## baddeleyite-type HfO2, barium–barium complex (BaHf–BaHf), charge -1, spin 1/2, about C1 symmetry, nucleus: Ba with 9 O at 2.35 to 3.32 Å, part of the defect, 2.57 Å from the atom with the most spin
r2SCAN on HSE06 geometries results
remark: this charge is never the stable one; the isotropic part lacks core polarization
isotropic ¹³⁷Ba hyperfine coupling a: -9.12 MHz
anisotropic ¹³⁷Ba hyperfine parameter b (A∥ = a + 2b): 0.24 MHz